According to LAK on r²SCAN geometries, an O atom (bonded to 4 Zn; 3.06 Å from the defect) at an O vacancy holding one H (charge -1; as H on metal; the missing O was bonded to 4 Zn; nearest metals Zn at 1.6 Å, Zn at 1.8 Å, Zn at 1.8 Å, Zn at 2.5 Å and Zn at 3.4 Å) in amorphous Ga-Zn mixed oxide with a molar Ga-to-Zn ratio of 1:5 (remark: such values missed their lab check; a learned potential made the glass; metals trap two of the electrons, and in HSE06 such forms are almost never as stable as charge +1; the sign means little, as η is near 1) has a ¹⁷O quadrupolar coupling constant C_Q of 2.96 MHz.
According to HSE06 on r²SCAN geometries, an O atom (bonded to 2 In and 1 Ga; 3.75 Å from the defect) at interstitial H (charge +1; as a hydroxyl; nearest metals In at 2.4 Å, In at 2.4 Å, In at 2.7 Å, Ga at 2.7 Å and Ga at 2.9 Å) in amorphous In-Ga mixed oxide with a molar In-to-Ga ratio of 2:1 (remark: such values missed their lab check; a learned potential made the glass) has a ¹⁷O quadrupolar coupling constant C_Q of 4.03 MHz.
According to DFT-r2SCAN, an O atom (bonded to 1 Ga and 2 Zn; 3.67 Å from the defect) at an O vacancy with one H 2.6 Å away (charge -1; as H on metal; the missing O was bonded to 2 In and 1 Zn; the metals nearest to the vacant site are In at 1.5 Å, In at 1.9 Å, Zn at 3.3 Å, Zn at 3.4 Å and Zn at 3.5 Å) in low-density a-InGaZnO₄ (ρ = 5.53 g/cm³) (remark: such values missed their lab check; a learned potential made the glass; the structure isn't a minimum in HSE06; metals trap two of the electrons, and in HSE06 such forms are almost never as stable as charge +1) has a ¹⁷O quadrupolar coupling constant C_Q of -4.63 MHz and a quadrupolar asymmetry of 0.69.
At the LAK on r²SCAN geometries level, an O atom (bonded to 1 Ga and 3 Zn; 3.24 Å from the defect) at interstitial H (charge +1; as a hydroxyl; nearest metals Ga at 2.4 Å, Ga at 2.5 Å, Zn at 2.8 Å, Zn at 2.8 Å and Ga at 3.0 Å) in amorphous Ga-Zn mixed oxide with a molar Ga-to-Zn ratio of 1:1 (remark: such values missed their lab check; a learned potential made the glass; the sign means little, as η is near 1) shows a ¹⁷O quadrupolar coupling constant C_Q of -1.79 MHz.
According to HSE06 on r²SCAN geometries, an O atom (neighbours Ga at 1.85 Å (which has 4 O), Zn at 1.92 Å (4 O), In at 2.06 Å (4 O); 3.03 Å from the defect) at an O vacancy (charge 0; the missing O was bonded to 1 In, 1 Ga and 1 Zn; nearest metals Ga at 1.7 Å, Zn at 1.7 Å, In at 2.9 Å, Ga at 3.1 Å and Ga at 3.2 Å) in amorphous multicomponent oxide with In, Ga and Zn cations in a mole ratio of 1:2:1 (remark: such values missed their lab check; a learned potential made the glass; includes a lasting rearrangement of the glass) has a ¹⁷O quadrupolar coupling constant C_Q of 6.08 MHz and a quadrupolar asymmetry of 0.63.
According to LAK on r²SCAN geometries, an O atom (bonded to 3 Ga; 2.43 Å from the defect) at an O vacancy holding one H (charge +1; as H on metal; the missing O was bonded to 3 Ga; nearest metals Ga at 1.8 Å, Ga at 1.8 Å, Ga at 2.0 Å, Zn at 2.9 Å and Ga at 3.0 Å) in amorphous Ga-Zn oxide (Ga:Zn = 5:1) (remark: such values missed their lab check; a learned potential made the glass) has a ¹⁷O quadrupolar coupling constant C_Q of 4.25 MHz.
According to HSE06 on r²SCAN geometries, an O atom (bonded to 3 In and 1 Zn; 3.95 Å from the defect) at an O vacancy holding one H (charge +1; as H on metal; the missing O was bonded to 3 In and 1 Zn; nearest metals Zn at 2.0 Å, In at 2.1 Å, In at 2.2 Å, In at 2.8 Å and In at 3.5 Å) in amorphous In-Zn oxide (In:Zn = 2:1) (remark: such values missed their lab check; a learned potential made the glass) has a ¹⁷O quadrupolar coupling constant C_Q of 3.30 MHz.
According to HSE06 on r²SCAN geometries, an O atom (neighbours Zn at 1.90 Å (which has 4 O), Ga at 1.91 Å (5 O), In at 2.16 Å (5 O); 2.44 Å from the defect) at interstitial H (charge -1; as H on metal; nearest metals In at 1.9 Å, Ga at 1.9 Å, Zn at 2.0 Å, Ga at 3.1 Å and Ga at 3.3 Å) in amorphous multicomponent oxide with In, Ga and Zn cations in a mole ratio of 1:3:2 (remark: such values missed their lab check; a learned potential made the glass; usually not the lowest form at this charge) has a ¹⁷O quadrupolar coupling constant C_Q of 4.21 MHz and a quadrupolar asymmetry of 0.34.